Simulation summary

* Ga1 Ge1 Mg4 Pt2 in #187: DFT (r2SCAN) (remark: doubtful: two programs disagree under PBEsol) optical constant n at 193 nm 1.328
* Ge1 Hg1 Sr2 in #123, 33% unlike-species pairs, P4/mmm ordering: DFT-PBEsol optical constant n at 193 nm 0.774
* SnC6Si in Amm2: rev-vdW-DF2 optical constant n at 193 nm 1.218, k at 193 nm 1.064
* inverse perovskite Sr3GeO in #62, under an applied pressure of 2 GPa: MN12-SX optical constant n at 193 nm 1.229, k at 193 nm 1.356
* MgPd3Cu2 in P-3m1, +4.5% biaxial strain in the (10-10) plane: DFT-PBEsol (remark: doubtful: two programs disagree under PBEsol) optical constant n at 193 nm 1.112
* Ga1 Mg1 Pt1 in #187: DFT (r2SCAN) (remark: doubtful: two programs disagree under PBEsol) optical constant n at 193 nm 1.208
* Cu3 Pt1 in #25, under uniaxial strain of -1% in the [010] direction: DFT-PBEsol (remark: doubtful) optical constant n at 193 nm 1.254
* Mg4IrPtAl2 in P-6m2, at 6 GPa: DFT (r2SCAN) (remark: doubtful: two programs disagree under PBEsol) optical constant n at 193 nm 1.322
* Hf1 Pd4 Sn3 in #166: DFT (r2SCAN) (remark: doubtful: two programs disagree under PBEsol) optical constant n at 193 nm 1.390
* ζ′-Au5Sn, +4.5% [0001]/[1-100] shear strain: DFT (r2SCAN) (remark: doubtful: two programs disagree under PBEsol) optical constant n at 193 nm 1.491
* In3Ga3AsSb5 in Pmm2: DFT-PBEsol (remark: doubtful) optical constant n at 193 nm 0.574
* F5 Pt1 Rb2 in #123: DFT-PBEsol optical constant n at 193 nm 2.306, k at 193 nm 0.521
* Ca2 Ge1 Hf1 O6 in #87: DFT-PBEsol (remark: doubtful: two programs disagree under PBEsol) optical constant n at 193 nm 2.531, k at 193 nm 1.219
* H2 Lu1 O2 S2 Y1 in #6, biaxial ε∥ = +2.4%, (001) plane: DFT-PBEsol (remark: doubtful) optical constant n at 193 nm 2.151
* As1 Ba2 Cs2 P1 in #99: DFT-PBEsol (remark: doubtful) optical constant n at 193 nm 1.154
* Pb1 Se3 Ti1 in #221: DFT (r2SCAN) (remark: doubtful: two programs disagree under PBEsol) optical constant n at 193 nm 0.976, k at 193 nm 1.295